Computed values

amorphous HfO$_2$ on an amorphous In$_3$GaZn$_2$O$_8$ substrate, Hf atom (bonded to 6 O at 1.98 to 2.30 Å; 3.4 Å from the defect's centre; at the interface) at an O vacancy with added 2 H (charge +4; 0.7 Å into the amorphous HfO2 from the interface) in a stack / HSE06 ΔSCF (remark: atoms' shifts narrowly missed their lab check; one small model of the interface; includes a wider rearrangement of the stack; the passivant doesn't stay bonded at the defect; the frozen core made Hf's shifts 21% too large in test molecules) / core-level Hf 4f binding-energy shift (relative to the same atom without the defect): 0.69 eV
amorphous HfO$_2$ on an amorphous InGaZnO$_4$ substrate, Hf atom (bonded to 6 O at 1.99 to 2.23 Å; 5.5 Å from the defect's centre; 1.0 Å into the amorphous HfO2 from the interface) at a Ga vacancy with added 2 H (charge -1; 4.0 Å into the amorphous InGaZnO4 from the interface) in a stack / HSE06 ΔSCF (remark: atoms' shifts narrowly missed their lab check; one small model of the interface; includes a wider rearrangement of the stack; the passivant doesn't stay bonded at the defect; the frozen core made Hf's shifts 21% too large in test molecules) / core-level Hf 4f binding-energy shift (relative to the same atom without the defect): -0.89 eV
Hf0.5Zr0.5O2/SiO2 on Si(001), Hf atom (bonded to 5 O at 1.91 to 2.21 Å and 1 H at 2.35 Å; bonded to the added H; 2.9 Å into the amorphous Hf0.5Zr0.5O2 from the SiO2/Hf0.5Zr0.5O2 interface nearest the channel's lower face) at interstitial H (charge -1; 4.7 Å into the amorphous Hf0.5Zr0.5O2 from the SiO2/Hf0.5Zr0.5O2 interface nearest the channel's lower face) in a stack / r²SCAN ΔSCF on HSE06 geometries (remark: atoms' shifts narrowly missed their lab check; one small model of the interface; without the defect, a final state kept from drawing electrons into an empty level; a final state kept from drawing electrons into an empty level; the frozen core made Hf's shifts 21% too large in test molecules) / core-level Hf 4f binding-energy shift (relative to the same atom without the defect): -0.11 eV
amorphous HfO2 on monolayer MoS2, Hf atom (bonded to 5 O at 1.95 to 2.24 Å and 1 F at 2.18 Å; bonded to the added F; 2.3 Å into the amorphous HfO2 from the interface) at an O vacancy with added F (charge +1; 1.0 Å into the amorphous HfO2 from the interface) in a stack / r²SCAN ΔSCF on HSE06+D3(BJ) geometries (remark: atoms' shifts narrowly missed their lab check; one small model of the interface; the frozen core made Hf's shifts 21% too large in test molecules) / core-level Hf 4f binding-energy shift (relative to the same atom without the defect): 0.69 eV
layer of (100)-oriented o-Hf$_{0.5}$Zr$_{0.5}$O$_2$ with an amorphous SiO$_2$ underlayer, Hf atom (bonded to 6 O at 2.02 to 2.34 Å; 2.1 Å from the defect's centre; 6.3 Å into the orthorhombic Hf0.5Zr0.5O2 from the interface) at an O vacancy (charge -2; 5.9 Å into the orthorhombic Hf0.5Zr0.5O2 from the interface) in a stack / PBEsol ΔSCF on HSE06 geometries (remark: atoms' shifts narrowly missed their lab check; one small model of the interface; the alloy is an ordered stand-in; the frozen core made Hf's shifts 21% too large in test molecules) / core-level Hf 4f binding-energy shift (relative to the same atom without the defect): -0.95 eV / initial-state part of the Hf 4f shift (relative to the same atom without the defect): -0.38 eV / final-state (screening) part of the Hf 4f shift (relative to the same atom without the defect): -0.57 eV
metal–insulator–metal stack of o-Hf$_{0.5}$Zr$_{0.5}$O$_2$ and two W(001) contacts, enriched in oxygen by 6.0 atoms per nm², Hf atom (bonded to 6 O at 2.01 to 2.20 Å and 1 H at 2.30 Å; bonded to the added H; 3.0 Å into the orthorhombic Hf0.5Zr0.5O2 from the electrode's outer plane that the polarization points away from) at interstitial H (0.9 Å outside the electrode's outer plane that the polarization points away from) in a stack / r²SCAN ΔSCF (remark: atoms' shifts narrowly missed their lab check; one small model of the interface; the stack has a lower, rebuilt form; the frozen core made Hf's shifts 21% too large in test molecules) / core-level Hf 4f binding-energy shift (relative to the same atom without the defect): -0.01 eV
wurtzite AlN (space group P63mc), Hf on Al's site next to Y on Al's site, charge +1, atom: Hf with 5 N at 2.02 to 2.77 Å, part of the defect / HSE06 ΔSCF on r²SCAN geometries (remark: such values missed their lab check, which had only other elements; the frozen core may make Hf's shifts 10 to 20% too large) / core-level Hf 4f binding-energy shift (relative to Hf on Al's site at charge +1): -0.21 eV
β-Si$_3$N$_4$, O interstitial neighboring Si-site Hf (O$_\text{i}$–Hf$_\text{Si}$), charge 0, atom: Hf with 5 N at 1.99 to 2.77 Å and 1 O at 2.03 Å, part of the defect / HSE06 ΔSCF on r²SCAN geometries (remark: such values missed their lab check, which had only other elements; the frozen core may make Hf's shifts 10 to 20% too large) / core-level Hf 4f binding-energy shift (relative to Hf on Si's site at charge 0): -0.02 eV